DFT results

When the reaction O-H* + AlMe3 → O-AlMe2* + CH4 (first ligand exchange) on a-SiO2 (4.1 OH/nm²) (A_cell = 1.45 nm²) is calculated with r2SCAN+rVV10 (remark: this method missed its lab check on barriers; one patch of a glass that a learned potential made), the barrier height ΔE‡ referenced to the adsorbed reactant state is 0.22 eV, the energy of the activated complex with the isolated reactants taken as zero is -0.94 eV and the activation barrier for the reverse reaction, starting from the adsorbed products is 1.61 eV.
When the gas-phase dissociation AlMe2(NSi2H6)⁻ → AlMe2⁻ + NSi2H6 is calculated with ωB97M-V//ωB97X-D3(BJ) (remark: not checked against measurements), the dissociation energy at 0 K is 4.24 eV.
When MoO(acac)(ads) → MoO(ads) + acac(ads) on Mo(111) (acac: acetylacetonate) is calculated with optB88-vdW//rev-vdW-DF2 (remark: this method puts whole depositions too far uphill), the reaction energy at infinite separation of the adsorbed species is -0.01 eV.
When AlHF* → AlH* + F* on Al/Rh-terminated RhAl(110) is calculated with harmonic transition-state theory on RPBE//rev-vdW-DF2 (remark: a bond is so stretched that an adsorbate may be little more than its pieces), the lg(k_fwd/s⁻¹) at 200 °C is -2.9, the lg(k_fwd/s⁻¹) at 300 °C is -0.2 and the lg(k_fwd/s⁻¹) at 400 °C is 1.7.
When Al on Si's site next to C on Si's site in beta-Si3N4 (P63/m) (charge 0, spin 1/2, about C1 symmetry, nucleus: Al with 4 N at 1.81 to 1.93 Å, part of the defect, 3.33 Å from the atom with the most spin) is calculated with PBEsol on HSE06 geometries (remark: the isotropic part lacks core polarization), the ²⁷Al isotropic hyperfine coupling constant is -5.33 MHz and the axial part b of the aluminum-27 hyperfine interaction (A∥ = A_iso + 2b) is 0.41 MHz.
We ran r2SCAN+rVV10 on r2SCAN geometries on interstitial Cu in amorphous MgSiO3 (mean of per-cell minimum-energy sites) (remark: not checked against measurements; a learned potential made the glass) and found that its (2+/+) CTL above the VBM is 0.34 eV and its (+/-) CTL above the VBM is 3.43 eV.
We ran r2SCAN meta-GGA on an O atom (bonded to 1 In and 3 Zn; to 2 In and 2 Zn without the defect; 3.93 Å from the defect) at an O vacancy (charge +2; the missing O was bonded to 1 In, 1 Ga and 1 Zn; nearest metals In at 2.2 Å, Zn at 2.2 Å, Ga at 2.8 Å, Zn at 3.1 Å and In at 3.5 Å) in underdense amorphous InGaZnO4 of density 5.24 g/cm³ (remark: not checked against measurements; a learned potential made the glass; includes a lasting rearrangement of the glass; without the cell's charged background, about 0.2 eV higher per unit of positive charge; with the core hole its sign may differ) and found that its initial-state O 1s core-level binding energy shift relative to the O average in the defect-free film is -0.27 eV and its O 1s BE shift (initial state only, same atom, defective minus pristine) is -0.14 eV.
We ran binary-encounter-Bethe (BEB) theory on Hartree-Fock orbitals with an ωB97M-V threshold on gaseous TaCl3Br (name: bromotrichlorotantalum) (remark: not checked against measurements; Hartree-Fock's electronic state may differ from DFT's) and found that its ⟨σ_ion v⟩ for Maxwellian electrons at kT_e = 2 eV is 4.2e-16 m³/s, its ⟨σ_ion v⟩ for Maxwellian electrons at kT_e = 3 eV is 3.2e-15 m³/s, its ⟨σ_ion v⟩ for Maxwellian electrons at kT_e = 5 eV is 2.2e-14 m³/s and its ⟨σ_ion v⟩ for Maxwellian electrons at kT_e = 10 eV is 1.2e-13 m³/s.
When amorphous gallium-zinc oxide with a cation ratio of Ga:Zn = 1:2 is calculated with r2SCAN meta-GGA (remark: a learned potential made the glass; not checked against measurements), the average effective mass of electrons is 0.263 m₀.
When single Ga atom on free-standing monolayer 1H-MoS2 with a V_MoS3 vacancy complex (one Mo and three neighbouring S, cut from the upper face) (binding site reached from above, in-plane periodic sheet, 77 atoms per cell excluding the adatom) is calculated with r2SCAN+rVV10, the top filled electronic level, measured from the vacuum level on the side where the atom sits is -5.43 eV and the LUMO energy relative to the vacuum level on the atom's side is -4.95 eV.
We ran ωB97X-D3(BJ) on gaseous GaCl(OH2)⁺ (doublet, cation of: aquachlorogallium) and found that its Ga-Cl internuclear distance is 2.096 Å, its Ga-O internuclear distance is 2.024 Å and its Cl–Ga–O angle is 103 °.
When HNEtMe adsorbed on bare NiSi(010), in the setting Pnma, whose b is the shortest axis (coverage 0.89 per nm², intact) is calculated with vdW-DF2 (remark: not checked against measurements; the thin slab distorts; the surface is metastable, as it has a lower form), the adsorption energy, defined as E(adsorbate/surface) − E(surface) − E(free adsorbate) is -1.04 eV.
When the reaction CH2CNHCH* → CH2CNHC* + H* on Co/Si-terminated CoSi(100) is calculated with optB88-vdW//rev-vdW-DF2 (remark: not checked against measurements), the reaction energy at infinite separation of the adsorbed species is 0.74 eV.
When gas-phase RhCl4 fragmenting into RhCl3 and atomic chlorine is calculated with CCSD(T)//ωB97X-D3(BJ) (remark: not checked against measurements; a ground state's spin is unsure), the energy required to break the bond at T = 0 K is 1.91 eV.
We ran DFT-LDA on wz-GaN:Zn,Nb with 25% Zn and 12.5% Nb as percentages of all cation sites (zero stress, single Ga30Zn12Nb6N48 SQS, monodomain state) (remark: not checked against measurements) and found that its stiffness coefficient C11 is 300 GPa, its stiffness coefficient C12 is 137 GPa, its stiffness coefficient C13 is 112 GPa, its stiffness coefficient C33 is 304 GPa and its stiffness coefficient C44 is 73 GPa.
When atomic Cl adsorbed on AlN(10-10), with one F on each top Al and one H on each top N (1.08/nm² coverage) is calculated with rev-vdW-DF2//r2SCAN+rVV10 (remark: not checked against measurements), the adsorption energy, defined as E(adsorbate/surface) − E(surface) − E(free adsorbate) is -0.32 eV and the adsorption energy with respect to 1/2 Cl2(g) is 1.10 eV.